Computed values

Within rev-vdW-DF2, cyclo[C(CH2CH3)CH2CHCHCHCH] adsorbed on Mo(321) is found to have a nearest-neighbour C_ads–Mo_surf distance of 2.22 Å, a nearest-neighbour H_ads–Mo_surf distance of 1.93 Å, a maximum C-C bond length within the adsorbate of 1.53 Å and a C–H bond length in the adsorbate of 1.23 Å.